Compound  Symmetry  Case  Functional  Remark  Seebeck coefficient (1e+18 cm⁻³ doping, 300 K) [μV K⁻¹]  Seebeck coefficient (1e+19 cm⁻³ doping, 300 K) [μV K⁻¹]  Seebeck coefficient (1e+20 cm⁻³ doping, 300 K) [μV K⁻¹]  Seebeck coefficient (1e+21 cm⁻³ doping, 300 K) [μV K⁻¹]
Te2SeO7  Pmn21  holes  r2SCAN + SOC  -  578  380  192  53
KH$_{4}$C$_{2}$PO$_{6}$  No. 4  hole carriers  r2SCAN + SOC  The holes are so heavy that they may hop rather than move in bands, which the calculation assumes  758  560  362  165